Calculated properties

* clean Ru(0001), reaction Hf(NMe2)4 → C8H23HfN4* + H* (by C-H scission; Hf(NMe2)4 = tetrakis(dimethylamido)hafnium) at a full inhibitor layer of hexafluoroacetylacetone (enol) (bound by Hhfac → C5HO2F6* + ½ H2; 2.5 per nm²), in-plane cell area 1.57 nm²: optB88-vdW//r2SCAN+rVV10 (remark: not checked against measurements; a product has no bond to the surface, and might desorb; the inhibitors move aside, over an unknown barrier) adsorbed-product state energy with respect to the isolated reactants -1.45 eV